Q: What does r²SCAN give for Ra2InRuO6 in Fm-3m, cubic?
A: The Curie Weiss temperature is -150 K.

Task: estimate the r²SCAN result for CuPd2PtO6 in Cmmm, orthorhombic.
Answer: Curie Weiss temperature 52 K

Q: What does r²SCAN give for Na3Cr3GeSe8 in R-3m, rhombohedral?
A: The Curie Weiss temperature is 39 K.

Task: estimate the r2SCAN+U+rVV10 result for Mn(SO4)2·2H2O in P-1, triclinic.
Answer: Curie Weiss temperature 8.3 K

Task: estimate the r2SCAN+U+rVV10 result for RbNiBr3 in P63/mmc.
Answer: Curie Weiss temperature -47 K
Measurements on it find a Curie-Weiss temperature of -156 K.

Q: What does r2SCAN+U give for Mn3V2O8 in Cmce?
A: The Curie Weiss temperature is -98 K.

Q: What does r2SCAN+U give for TlMnCr2O8 in C2/m, monoclinic?
A: The Curie Weiss temperature is -1.1 K.

Q: What does r2SCAN+U+rVV10 give for Fe2RhCl8 in Cm, monoclinic (remark: Some of its fitted couplings may be false, so none of these values can be relied on)?
A: The Curie Weiss temperature is 4.9 K.